DFT results

compound & symmetry & functional & remark & result \\
\hline
Pd2 Te1 & No. 139 & DFT-r2SCAN & - & hyperbolic spectral bandwidth Δ(ħω) 0.00 eV; mean interband ε″ (800–2500 nm) 13 \\
Ac2(CN2)Se2 & C2/m & DFT-r2SCAN & - & NN C–N separation 1.23 Å; NN Ac–N separation 2.78 Å; NN Ac–Se separation 3.09 Å \\
Ho2OsB6 & Pbam & DFT-r2SCAN & 4f levels left out & calculated band gap including spin-orbit coupling 0.00 eV \\
Nb1 Zn1 Zr6 & No. 69 & DFT-r2SCAN & - & DOS at the Fermi level 1.07 per eV per atom \\
Fe2PoBr8 & C2/m & r2SCAN+U+rVV10 shifted to the HSE06 gap & - & calculated absorption onset relative to the band gap 0.19 eV; threshold energy for direct absorption of 10 per micrometer 2.73 eV; linear absorption coefficient (direct transitions, 589 nm) 0.00 per μm; ideal solar conversion efficiency of a 0.5 micron thick PV cell without phonon-assisted absorption 14.1 % \\
C8H20F4O4Te & No. 4 & r2SCAN+rVV10 & - & effective electron mass in the b direction 20 m0; electron effective mass along a direction 10° from [101] 22 m0 \\
Au3 Tm1 & No. 59 & DFT-r2SCAN & - & ⟨V_Bader⟩(Tm) 13.7 Å3; ⟨V_Bader⟩(Au) 21.0 Å3 \\
B1 Na1 O14 S4 & No. 14 & DFT-HSE06 & - & calculated energy band gap 7.87 eV \\
CsSmGeSe4 & P212121 & r2SCAN+rVV10 & - & single-crystal elastic constant C11 45.3 GPa; single-crystal elastic constant C12 14.3 GPa; single-crystal elastic constant C13 8.8 GPa; single-crystal elastic constant C22 62.7 GPa; single-crystal elastic constant C23 9.2 GPa; single-crystal elastic constant C33 41.4 GPa \\
Cu1 F6 In1 Tl2 & No. 225 & r2SCAN + spin-orbit coupling & - & SOC-induced valence-band spin splitting 0.00 meV; linear spin-splitting coefficient for holes 0.00 eV Å; spin splitting ΔCB 0.00 meV; k-linear conduction-band spin-splitting coefficient 0.00 eV Å \\
F2 O1 & No. 62 & DFT-HSE06 & - & calculated smallest direct gap 5.64 eV; calculated band gap including spin-orbit coupling 5.54 eV \\
Cu2 Ni2 P4 Sr3 & No. 164 & DFT-r2SCAN & - & average partial charge on strontium by Bader partitioning 1.39 e; average partial charge on nickel by Bader partitioning 0.12 e; average partial charge on copper by Bader partitioning -0.09 e; average partial charge on phosphorus by Bader partitioning -1.06 e \\